DFT results

DFT-r2SCAN gives SrIrP(1 0 0) surface (space group P2$_1$3) a surface energy of 1.30 J/m².